Calculations on 1H-WSe2 monolayer, free-standing, with one top-side Se point vacancy and one Pd atom with rev-vdW-DF2 on r2SCAN+rVV10 geometries (remark: the same calculation in r2SCAN+rVV10 missed its lab check) yield an Eb at the lowest-energy site, relative to the free atom (positive = bound) of 4.28 eV, a saddle-point energy for passing through, measured from the free-atom limit of 0.82 eV, a ΔE at the most stable site, relative to an adatom on the defect-free sheet of -2.32 eV and a transition-state energy of through-layer migration, adatom on the pristine layer as reference of 2.78 eV. Calculations on one Hf atom on free-standing monolayer h-BN with a 21.8° tilt boundary of pentagons and heptagons, with B-B bonds with HSE06+rVV10 on r2SCAN+rVV10 geometries (remark: not checked against measurements; an electronic state is unsure) yield an energy barrier for passing through the monolayer from its lowest-energy site of 2.97 eV.